First-principles data

1. Cs$_{4}$NiO$_{2}$Br$_{3}$ (P$\bar{1}$): r²SCAN+U volume 37.4 Å³/atom
2. lanthanum gallium germanide (La$_{2}$GaGe$_{2}$) (Immm): r²SCAN largest atomic moment 0.06 μB, magnetisation 0.03 T, size of the spin polarisation at Fermi level 20 %, lead of parallel spins over the best other order 1 meV per magnetic atom
3. Na$_{2}$MnScO$_{3}$F (P4/nmm): r²SCAN+U formation energy -2.73 eV/atom
4. silver mercury chloride (Ag$_{5}$Hg$_{2}$Cl$_{9}$) (C2/m): r²SCAN formation energy -0.68 eV/atom